First-principles data

[r2SCAN] low-density a-InGaZnO4 (ρ = 5.53 g/cm³), Zn atom (bonded to 4 O; 3.63 Å from the defect) at interstitial H (charge +1; as a hydroxyl; nearest metals Ga at 2.4 Å, In at 2.7 Å, Ga at 2.8 Å, Zn at 2.9 Å and In at 3.5 Å) (remark: such values missed their lab check; a learned potential made the glass): ⁶⁷Zn quadrupole coupling C_Q (eQV_zz/h) = -20.6 MHz, EFG tensor asymmetry = 0.43